Computed values

[r2SCAN+rVV10] Cu2CrS4 (I-42m, no. 121), free-standing 2D crystal, 3 layers: cleavage energy E_cl = 0.4 J/m²
[rVV10] Sb2SSeTe (Cm), sheet, 2 layers: cleavage energy E_cl = 0.4 J/m²